Calculated properties

compound  symmetry  case  theory  r_min(P–Se), charge state q = +3 [Å]  off-center displacement of P (charge state +3) [Å]  r_min(P–Se), charge state q = +2 [Å]  off-center displacement of P (charge state +2) [Å]  r_min(P–Se), charge state q = +1 [Å]  off-center displacement of P (charge state +1) [Å]
MgZn3Se4  P-43m  P on Zn's site, an ordered alloy  HSE06  2.25  0.03  2.37  0.01  2.48  0.01